formula; space group; case; method; remark; result
amorphous 1:1:4 indium-gallium-zinc oxide; -; "O atom (neighbours Zn at 1.87 Å (which has 4 O), Zn at 1.89 Å (4 O), Zn at 1.89 Å (5 O); 1.98 Å from the defect) at an O vacancy (charge +2; the missing O was bonded to 1 Ga and 3 Zn; nearest metals Zn at 1.8 Å, Zn at 2.3 Å, Zn at 2.3 Å, Ga at 2.3 Å and Ga at 3.2 Å), 1 eV broadening applied, energy calibrant: measured ZnO peak"; r²SCAN with half a core hole; "such values missed their lab check; a learned potential made the glass; includes a lasting rearrangement of the glass"; "rising-edge energy at 0.25 Mb in the O K-edge absorption spectrum 531.22 eV; E_centroid (O K-edge XAS, 528–548 eV) 538.63 eV; O K-edge XAS peak position (1st of 3 peaks) 535.7 eV; E_peak (O K-edge XAS, 2nd of 3 peaks) 542.5 eV; hν at O K-edge XAS peak 3 of 3 545.9 eV"
a parallel bilayer of GaSe-type AlS on H-MoTe2 in AbA CaaC stacking; -; sites lettered from the bottom, anions in capitals, strained to a common lattice; optB86b-vdW; not checked against measurements; "valence band maximum with respect to the top-surface vacuum level -5.018 eV; CBM vs. vacuum (top surface) -4.274 eV"
amorphous 3:1:2 indium-gallium-zinc oxide; -; "O atom (bonded to 2 In and 1 Zn; 3.91 Å from the defect) at interstitial H (charge -1; as H on metal; nearest metals Zn at 1.7 Å, In at 2.0 Å, Ga at 2.9 Å, Zn at 2.9 Å and Zn at 3.2 Å)"; r²SCAN; "not checked against measurements; a learned potential made the glass; usually not the lowest form at this charge; without the cell's charged background, about 0.2 eV higher per unit of positive charge; with the core hole its sign may differ"; "initial-state chemical shift of the O 1s binding energy from its mean in the defect-free film -0.40 eV; initial-state chemical shift of the O 1s XPS binding energy from the same atom's defect-free value 0.01 eV"
the gas-phase abstraction MoO2I2 + CH3 → MoO2I + CH3I; -; -; transition-state theory with Eckart tunneling on r²SCAN-D4//ωB97X-D3(BJ); "not checked against measurements; part of the path wasn't followed, so the barrier may be higher"; "log10 rate constant (cm3 molecule-1 s-1, 100 °C, high-P limit) -18.9; log10 rate constant (cm3 molecule-1 s-1, 200 °C, high-P limit) -16.6; log10 rate constant (cm3 molecule-1 s-1, 300 °C, high-P limit) -15.2; log10 rate constant (cm3 molecule-1 s-1, 400 °C, high-P limit) -14.2"
Cs2Cu5Se4; Cmcm; r2SCAN structure, axes a < c < b; PBEsol + Boltzmann transport with a constant mean free path; "the same calculation in r2SCAN missed its lab check; so anisotropic that a polycrystal's value can lie far from the mean; numerically unsure, as it hardly conducts in one direction"; Hall carrier concentration n_H at 295 K (from the magnitude of the mean R_H) 0.190 ×10²² cm⁻³
the aqueous equilibrium [WOF4(OH)]⁻ ⇌ [WO2F4]²⁻ + H⁺; -; -; ωB97M-V/SMD//B3LYP-D4 with no outer waters and a literature proton hydration energy; "this method missed its lab check; the method's mean absolute error on like measurements is 4.1 log units"; "ionisation constant pKa at 25 °C 1.2; standard Gibbs free energy of reaction at 25 °C 7.1 kJ mol⁻¹"
O vacancy with added F near the amorphous Al2O3/amorphous InGaZnO4 interface; -; at a depth of 6.4 Å in amorphous InGaZnO4 from interface 1; r²SCAN; "one site in one model; shallow levels aren't counted"; charge state stable throughout the band gap of amorphous InGaZnO4 1 e
α-quartz SiO2; -; missing oxygen atom (V_O), total magnetization (μB): 1 for q = +1, 0 for q = 0, metastable minimum for q = 0; HSE06 + one-dimensional multiphonon theory; "one charge is never the lowest (negative U); other routes probably dominate; such values missed their lab check badly, and real capture can be far faster"; "direct MPE electron capture cross section at 300 K (initial charge +1) 2.3e-15 cm²; direct MPE electron capture cross section at 150 K (initial charge +1) 2.1e-15 cm²; direct MPE electron capture cross section at 450 K (initial charge +1) 3.9e-15 cm²; electron capture coefficient C_n at 300 K by direct multiphonon capture, initial charge state +1 3.9e-08 cm³/s; activation energy of the electron capture cross-section near 300 K, charge state +1 0.02 eV"
a free-standing (101) film of 4 cation layers cut from polar orthorhombic (Pca21) HfO2; -; polar axis c, with 1 × (OH⁻ added on the positive face and H⁺ added on the negative face) per 36 Å² cell; one-shot HSE06 on r²SCAN+rVV10 orbitals and geometries; "not checked against measurements; sensitive to the arrangement of H; the k-mesh can miss a band edge"; "ionisation energy of the positively polarised face 6.90 eV; ionization potential (IP) of the negative polar face 7.03 eV; electron affinity of the positive polar surface 1.37 eV; electron affinity of the negative polar surface 1.50 eV; calculated energy band gap (counting any surface states) 5.53 eV"
amorphous 1:3:6 indium-gallium-zinc oxide; -; "O atom (bonded to 1 Ga and 2 Zn; 3.15 Å from the defect) at an O vacancy (charge +2; the missing O was bonded to 2 Ga and 2 Zn; nearest metals Zn at 2.4 Å, Ga at 2.4 Å, Zn at 2.5 Å, Ga at 3.0 Å and Zn at 3.1 Å)"; r²SCAN; "not checked against measurements; a learned potential made the glass; without the cell's charged background, about 0.2 eV higher per unit of positive charge; with the core hole its sign may differ"; "initial-state chemical shift of the O 1s binding energy from its mean in the defect-free film -0.20 eV; initial-state chemical shift of the O 1s XPS binding energy from the same atom's defect-free value 0.28 eV"
amorphous Ga-Zn oxide (Ga:Zn = 1:5); -; "O atom (bonded to 4 Zn; 3.57 Å from the defect) (the lower in coupling of 2 such) at an O vacancy holding one H (charge -1; as H on metal; the missing O was bonded to 4 Zn; nearest metals Zn at 1.4 Å, Zn at 1.6 Å, Zn at 1.8 Å, Zn at 2.2 Å and Zn at 3.6 Å)"; LAK on r²SCAN geometries; "such values missed their lab check; a learned potential made the glass; metals trap two of the electrons, and in HSE06 such forms are almost never as stable as charge +1"; oxygen-17 quadrupolar coupling C_Q -2.86 MHz
Cu2O(100) with 5.6 bridging OH per nm² (a model of copper's native oxide); -; "reaction O-H* + Hf(NMe2)4 → O-Hf(NMe2)3* + HNMe2 (Hf(NMe2)4 = tetrakis(dimethylamido)hafnium) at a full inhibitor layer of bis(dimethylamino)dimethylsilane (bound by SiMe2(NMe2)2 + H* → SiC4H12N* + C2H7N; 1.4 per nm²), 1.43 nm² cell, gas at 10 Pa"; transition-state theory on HSE06-D3(BJ)//r²SCAN+rVV10; "not checked against measurements; an unconfirmed saddle; with estimated vibrations"; "Arrhenius activation energy referenced to the adsorbed state at 250 °C 0.57 eV; decadic logarithm of the rate coefficient in s⁻¹ for reaction out of the adsorbed state at 250 °C 4.4; lg(k_rev/s⁻¹), T = 250 °C 2.6; log10 of the reactive sticking coefficient at 250 °C -6.1"
w-GaN:Y with Y at 33.3% of cation sites; -; σ = 0, single SQS configuration, Ga32Y16N48; r²SCAN; not checked against measurements; k_t² 10.2 %
reaction RuF2* + H* → RuF* + HF* on the Ru(0001) surface; -; -; rev-vdW-DF2; this method puts whole depositions too far uphill; surface reaction energy ΔE, each adsorbate in its own cell 0.38 eV
zinc-blende GeSi; -; antimony incorporated on the germanium sublattice (Sb_Ge), ordered structure, +1 charge state, defect concentration 1×10²⁰ cm⁻³, electron-phonon scattering neglected; r²SCAN + T-matrix and Boltzmann transport; "this method missed its lab check on dopants that give free carriers; the real, disordered material conducts heat much less well"; "average inverse relaxation time for phonon-defect scattering at 0.5 THz 0.0049 ns⁻¹; average inverse relaxation time for phonon-defect scattering at 1 THz 0.095 ns⁻¹; average inverse relaxation time for phonon-defect scattering at 1.5 THz 0.70 ns⁻¹; average inverse relaxation time for phonon-defect scattering at 2 THz 4.8 ns⁻¹; average inverse relaxation time for phonon-defect scattering at 3 THz 47 ns⁻¹; average inverse relaxation time for phonon-defect scattering at 4 THz 24 ns⁻¹"
non-crystalline SiCN hydrogenated to 39 at.% H (cell formula Si36N22C28H54); -; reaction Si-N + HF → Si-F + H-N of one molecule with one Si-N bond, cleavage of one typical 1.77 Å bond between the attacked Si (bonded to 1 N, 3 C) and N (bonded to 3 Si, at 113° and 119° to the cleaved bond); r²SCAN+rVV10; "not checked against measurements; the glass is a bond-switching model"; energy of the molecular precursor state relative to the gas-phase molecule plus the empty glass -0.61 eV